La$_{5}$MgAl$_{4}$ intermetallic [#123] by r2SCAN -> reflectance (450 nm) 67 %, reflectance (550 nm) 58 %, reflectance (633 nm) 59 %, reflectance (650 nm) 60 %
Eu$_{2}$Rh$_{5}$B$_{4}$ (europium rhodium boride) [#69] by r2SCAN -> reflectance (450 nm) 44 %, reflectance (550 nm) 52 %, reflectance (633 nm) 56 %, reflectance (650 nm) 56 %
Sr$_{2}$Cu$_{4}$Ge$_{3}$Sb [#115] by r2SCAN -> reflectance (450 nm) 32 %, reflectance (550 nm) 46 %, reflectance (633 nm) 57 %, reflectance (650 nm) 59 %
MgAu$_{6}$In intermetallic [#38] by r2SCAN -> reflectance (450 nm) 58 %, reflectance (550 nm) 66 %, reflectance (633 nm) 83 %, reflectance (650 nm) 85 %
LaIrGe (lanthanum iridium germanide) [#109] by r2SCAN -> reflectance (450 nm) 48 %, reflectance (550 nm) 52 %, reflectance (633 nm) 53 %, reflectance (650 nm) 51 %
Ba$_{2}$Zn$_{3}$Al$_{2}$ intermetallic [#12] by r2SCAN -> reflectance (450 nm) 55 %, reflectance (550 nm) 58 %, reflectance (633 nm) 58 %, reflectance (650 nm) 59 %
PdAg$_{2}$F (palladium silver fluoride) [#123] by r2SCAN -> reflectance (450 nm) 37 %, reflectance (550 nm) 44 %, reflectance (633 nm) 43 %, reflectance (650 nm) 44 %
CaNi3ZnAl [P2/m] by r2SCAN -> reflectance (450 nm) 54 %, reflectance (550 nm) 59 %, reflectance (633 nm) 58 %, reflectance (650 nm) 58 %
ScAuZnGa intermetallic [#216] by r2SCAN -> reflectance (450 nm) 59 %, reflectance (550 nm) 57 %, reflectance (633 nm) 65 %, reflectance (650 nm) 66 %
Ti$_{3}$MoZn intermetallic [#63] by r2SCAN -> reflectance (450 nm) 57 %, reflectance (550 nm) 60 %, reflectance (633 nm) 62 %, reflectance (650 nm) 62 %
BaAg$_{6}$Ge$_{2}$ (barium silver germanide) [#123] by r2SCAN -> reflectance (450 nm) 59 %, reflectance (550 nm) 62 %, reflectance (633 nm) 57 %, reflectance (650 nm) 57 %
Sc$_{4}$TaN$_{5}$ (scandium tantalum nitride) [#71] by r2SCAN -> reflectance (450 nm) 14 %, reflectance (550 nm) 21 %, reflectance (633 nm) 52 %, reflectance (650 nm) 59 %
YPt$_{2}$ZnGa intermetallic [#119] by r2SCAN -> reflectance (450 nm) 41 %, reflectance (550 nm) 54 %, reflectance (633 nm) 69 %, reflectance (650 nm) 68 %
NbMoB3 [Cmcm] by r2SCAN -> reflectance (450 nm) 52 %, reflectance (550 nm) 62 %, reflectance (633 nm) 70 %, reflectance (650 nm) 70 %
ZrNiIrSn [F-43m] by r2SCAN -> reflectance (450 nm) 44 %, reflectance (550 nm) 44 %, reflectance (633 nm) 50 %, reflectance (650 nm) 48 %
CuZn$_{3}$ intermetallic [#194] by r2SCAN -> reflectance (450 nm) 67 %, reflectance (550 nm) 59 %, reflectance (633 nm) 39 %, reflectance (650 nm) 33 %
CoIr$_{2}$Zn intermetallic [#160] by r2SCAN -> reflectance (450 nm) 63 %, reflectance (550 nm) 65 %, reflectance (633 nm) 64 %, reflectance (650 nm) 65 %
Sr3Ag2Al9 [Immm] by r2SCAN -> reflectance (450 nm) 61 %, reflectance (550 nm) 61 %, reflectance (633 nm) 61 %, reflectance (650 nm) 61 %
Sr$_{3}$Ag$_{2}$In$_{4}$ intermetallic [#12] by r2SCAN -> reflectance (450 nm) 50 %, reflectance (550 nm) 64 %, reflectance (633 nm) 65 %, reflectance (650 nm) 65 %
Sc5Mg2Rh2Cu [P4/mbm] by r2SCAN -> reflectance (450 nm) 49 %, reflectance (550 nm) 51 %, reflectance (633 nm) 56 %, reflectance (650 nm) 57 %
Ga$_{2}$Al$_{2}$Sn intermetallic [#127] by r2SCAN -> reflectance (450 nm) 92 %, reflectance (550 nm) 92 %, reflectance (633 nm) 93 %, reflectance (650 nm) 93 %
Ba2Pt4AgAs3 [P-4m2] by r2SCAN -> reflectance (450 nm) 40 %, reflectance (550 nm) 49 %, reflectance (633 nm) 47 %, reflectance (650 nm) 47 %
PuPtH$_{6}$ (plutonium platinum hydride) [#166] by r2SCAN -> reflectance (450 nm) 14 %, reflectance (550 nm) 12 %, reflectance (633 nm) 15 %, reflectance (650 nm) 15 %
V3Fe [Fm-3m] by r2SCAN -> reflectance (450 nm) 57 %, reflectance (550 nm) 65 %, reflectance (633 nm) 61 %, reflectance (650 nm) 62 %